## CuRh5Se8 (F-43m)
DFT (r2SCAN) results
Cu 3d contribution to N(E<sub>F</sub>) in states per eV per Cu atom: 0.14
Rh 4d contribution to N(E<sub>F</sub>) in states per eV per Rh atom: 0.60
Se 4p contribution to N(E<sub>F</sub>) in states per eV per Se atom: 0.36

## Ba<sub>3</sub>Zn<sub>4</sub>Sn<sub>2</sub> (C2/m)
DFT (r2SCAN) results
Ba 5d contribution to N(E<sub>F</sub>) in states per eV per Ba atom: 0.63
Zn 3d contribution to N(E<sub>F</sub>) in states per eV per Zn atom: 0.005
Sn 5s contribution to N(E<sub>F</sub>) in states per eV per Sn atom: 0.012
Sn 5p contribution to N(E<sub>F</sub>) in states per eV per Sn atom: 0.34

## Ca<sub>2</sub>MnGe<sub>2</sub> (C2/m)
DFT (r2SCAN) results
Ca 3d contribution to N(E<sub>F</sub>) in states per eV per Ca atom: 0.19
Mn 3d contribution to N(E<sub>F</sub>) in states per eV per Mn atom: 0.36
Ge 4s contribution to N(E<sub>F</sub>) in states per eV per Ge atom: 0.019
Ge 4p contribution to N(E<sub>F</sub>) in states per eV per Ge atom: 0.14

## VAgGa (P4/nmm)
DFT (r2SCAN) results
V 3d contribution to N(E<sub>F</sub>) in states per eV per V atom: 1.02
Ag 4d contribution to N(E<sub>F</sub>) in states per eV per Ag atom: 0.035
Ga 4s contribution to N(E<sub>F</sub>) in states per eV per Ga atom: 0.034
Ga 4p contribution to N(E<sub>F</sub>) in states per eV per Ga atom: 0.17

## Ti<sub>12</sub>In<sub>3</sub>Bi (Pmmm)
DFT (r2SCAN) results
Ti 3d contribution to N(E<sub>F</sub>) in states per eV per Ti atom: 0.87
In 5s contribution to N(E<sub>F</sub>) in states per eV per In atom: 0.015
In 5p contribution to N(E<sub>F</sub>) in states per eV per In atom: 0.24
Bi 6s contribution to N(E<sub>F</sub>) in states per eV per Bi atom: 0.009
Bi 6p contribution to N(E<sub>F</sub>) in states per eV per Bi atom: 0.10

## Bi<sub>2</sub>NiSbO<sub>8</sub> (Cmmm)
r²SCAN+U results
Bi 6s contribution to N(E<sub>F</sub>) in states per eV per Bi atom: 0.22
Bi 6p contribution to N(E<sub>F</sub>) in states per eV per Bi atom: 0.006
Ni 3d contribution to N(E<sub>F</sub>) in states per eV per Ni atom: 0.053
Sb 5s contribution to N(E<sub>F</sub>) in states per eV per Sb atom: 0.021
Sb 5p contribution to N(E<sub>F</sub>) in states per eV per Sb atom: 0.019
O 2p contribution to N(E<sub>F</sub>) in states per eV per O atom: 0.12

## Ti<sub>2</sub>Ta<sub>4</sub>W<sub>3</sub> (P-3m1)
DFT (r2SCAN) results
Ti 3d contribution to N(E<sub>F</sub>) in states per eV per Ti atom: 1.09
Ta 5d contribution to N(E<sub>F</sub>) in states per eV per Ta atom: 0.72
W 5d contribution to N(E<sub>F</sub>) in states per eV per W atom: 0.50

## HfMoGa (Imma)
DFT (r2SCAN) results
Hf 5d contribution to N(E<sub>F</sub>) in states per eV per Hf atom: 0.88
Mo 4d contribution to N(E<sub>F</sub>) in states per eV per Mo atom: 0.68
Ga 4s contribution to N(E<sub>F</sub>) in states per eV per Ga atom: 0.014
Ga 4p contribution to N(E<sub>F</sub>) in states per eV per Ga atom: 0.12